Calculated properties

| crystal | symmetry | case | theory | remark | result |
|---|---|---|---|---|---|
| CaSeO3 | P21/c, No. 14 | - | DFT (PBEsol) | doubtful | direction-averaged hole mass mh (harmonic mean) 3.441 mₑ |
| Nb2TiWC4 | P3m1, No. 156 | - | DFT (LDA) | - | average DOS within approximately ±0.2 eV of the Fermi level 0.546 states/eV per atom |
| C14H14N4O4 | P-1, No. 2 | under 1 GPa | r2SCAN+D3(BJ) | doubtful: two programs disagree under rVV10 | shortest center-to-vertex distance in the O coordination polyhedron 1.045 angstrom; volumetric change -5.891 % |
| SnY4S7 | P-3m1, No. 164 | under 1.5 GPa | B3PW91 | - | calculated minimum direct band gap 2.508 eV |
| FeNi5 | P4/mmm, No. 123 | - | EAM (force field) | - | volume per atom 10.7 Å³ per atom |
| ScCu3O6 | Cmmm | -1.5% uniaxial strain along [010] | DFT (r2SCAN) | - | unit-cell edge length a 6.756 angstrom; b lattice parameter 9.434 angstrom; c lattice constant 3.186 angstrom; density 5.423 g/cm^3; mean nearest-neighbour (NN) spacing 1.892 angstrom; shortest center-to-vertex distance in the Cu coordination polyhedron 1.812 angstrom |
| RhNi4 | I4/mmm, No. 139 | - | hybrid DFT (HSE06) | - | net magnetization 0.92 μB/atom |
| FeAs3O7 | C2221, No. 20 | - | HSE12 | not the ground state | net magnetization 0.09 μB/atom |